r²SCAN+rVV10 run on CO2 adsorbed on Si(100)-(2×1), with one OH and one H on each dimer, and every OH on the same side of the row, coverage 0.85 per nm², intact (remark: not checked against measurements; at best metastable, as a reacted form is lower in r2SCAN+rVV10) finished: E_slab+ads − E_slab − E_ads,free = -0.31 eV
rev-vdW-DF2//r²SCAN+rVV10 run on OH on clean β-Si₃N₄(0001), 0.67 intact molecules per nm² (remark: not checked against measurements; the surface is metastable, as it has a lower form) finished: E_slab+ads − E_slab − E_ads,free = -4.44 eV
r²SCAN+rVV10 run on NMe3 adsorbed on α-cristobalite SiO2(101) with 2.4 OSiMe3 and 2.4 OH per nm², 0.61 intact molecules per nm² (remark: not checked against measurements; distant slab atoms move, so it may depend on the cell's size; one of several forms of this termination) finished: E_slab+ads − E_slab − E_ads,free = -0.64 eV
rev-vdW-DF2 run on atomic Br adsorbed on Ir(111), with a quarter layer of O in fcc hollows (2×2), coverage 0.98 per nm² (remark: not checked against measurements) finished: E_slab+ads − E_slab − E_ads,free = -2.67 eV, Ead referenced to 0.5 Br₂ = -1.43 eV
HSE06-D3//r²SCAN+rVV10 run on RuCp2 adsorbed on amorphous HfO2 with 6.7 OH per nm², 0.84 intact molecules per nm² (remark: not checked against measurements; one small patch, and a learned potential made the glass) finished: E_slab+ads − E_slab − E_ads,free = -1.22 eV
r²SCAN+rVV10//rev-vdW-DF2 run on CH₃CHCH₂ adsorbed on the Ru(10-15) surface (remark: the same calculation in rev-vdW-DF2 missed its lab check) finished: chemisorption or physisorption energy (negative if bound) = -2.09 eV, energy of formation from CH₄(g) and H₂(g) = 1.08 eV
optB88-vdW//rev-vdW-DF2 run on Rh(MeCp)(chd) adsorbed on Rh(211), chd: 1,3-cyclohexadiene (remark: the same calculation in rev-vdW-DF2 missed its lab check) finished: chemisorption or physisorption energy (negative if bound) = -3.07 eV, ΔEf (vs. Rh(s), CH₄(g), H₂(g)) = 10.02 eV
HSE06-D3//r²SCAN+rVV10 run on SiMe3(NEt2) adsorbed on hydroxylated α-Al2O3(0001), with 15.3 bridging OH per nm², 0.73 intact molecules per nm² (remark: not checked against measurements) finished: E_slab+ads − E_slab − E_ads,free = -0.89 eV
rev-vdW-DF2 run on TaCp(CO)4 adsorbed on Al-terminated Al3Ta(110) precovered with 17.2 Al per nm², surface cell area 1.86 nm² (remark: this method missed its lab check on clean surfaces) finished: chemisorption or physisorption energy (negative if bound) = -0.55 eV, shift in adsorption energy vs. the clean surface (positive if weaker) = 0.31 eV
rev-vdW-DF2 run on Mo((CH3)3CN)2(N(CH3)2)2 adsorbed on Mo(110) precovered with 14.3 Si per nm², surface cell area 1.75 nm² (remark: this method missed its lab check on clean surfaces; an adsorbed state may be short-lived) finished: chemisorption or physisorption energy (negative if bound) = -2.13 eV, shift in adsorption energy vs. the clean surface (positive if weaker) = 2.55 eV
r²SCAN+rVV10 run on tris(N,N'-diisopropylformamidinato)yttrium adsorbed on bare Cu(111), 0.67 intact molecules per nm² (remark: this method missed its lab check) finished: E_slab+ads − E_slab − E_ads,free = -1.77 eV
r²SCAN+rVV10//rev-vdW-DF2 run on atomic Cl adsorbate/NiSi(111) (mixed Ni/Si termination) (remark: the same calculation in rev-vdW-DF2 missed its lab check) finished: chemisorption or physisorption energy (negative if bound) = -3.98 eV, energy of formation from HCl(g) and H₂(g) = -1.71 eV
rev-vdW-DF2 run on SiBr₂Cl₂(ads) on Si-terminated TiSi₂(111), C54 phase (remark: this method missed its lab check) finished: chemisorption or physisorption energy (negative if bound) = -0.44 eV, ΔE_form (ref. HCl(g), SiH₄(g), HBr(g), H₂(g)) = -3.51 eV
r²SCAN+rVV10 run on ZrCl₄ adsorbed on the bare (110) facet of W, 0.88 intact molecules per nm² (remark: this method missed its lab check; partly dissociated, with a bond stretched by over 18%) finished: E_slab+ads − E_slab − E_ads,free = -3.44 eV
RPA@PBEsol//r²SCAN+rVV10 run on SiH₄/monolayer WSe₂, freestanding, 0.66 intact molecules per nm² (remark: not checked against measurements) finished: E_slab+ads − E_slab − E_ads,free = -0.14 eV
rev-vdW-DF2//r²SCAN+rVV10 run on ZrCl4 adsorbed on 4H-SiC(0001), with one OH on each top Si atom, coverage 1.02 per nm², intact (remark: not checked against measurements; an idealized termination) finished: E_slab+ads − E_slab − E_ads,free = -0.36 eV